First-principles data

Within r2SCAN+rVV10, the GaN(0001) surface precovered with 3/4 ML OH and 1/4 ML H2O atop Ga, with 7.6 HF per nm² then adsorbed (surface area of 1.05 nm² per cell) (remark: a rebuilt layer, which a real surface needn't reach; from a provisional projection; the polar slab has an unscreened field; the starting surface has a lower form) is found to have a mean ICOHP of the intact back bonds to Ga before the modification (surface N bonded to 1 H of the added atoms) of -5.69 eV and a mean ICOHP of the intact back bonds to Ga after the modification (surface N bonded to 1 H of the added atoms) of -5.56 eV.